Computed values

formula	space group	case	theory	remark	result
InAl₂GaP₂Sb₂	Pm	-	r²SCAN	-	volume per atom 25.9 Å³ per atom
YInW₂O₈	P3̄m1	-	r²SCAN	doubtful	electron effective mass m* 1.27 m0
GeSi₃	P4̄m2	(001) biaxial strain, ε_∥ = +1.5%, ε_⊥ = 0	WC	-	strain-induced change in total energy 5.751 meV atom⁻¹; average in-plane stress (σ_xx + σ_yy)/2 (tensile > 0) 2.898 GPa
SnGe	F-43m	+1.5% biaxial strain in the (001) plane	TM	-	volume per atom 28.6 Å³ per atom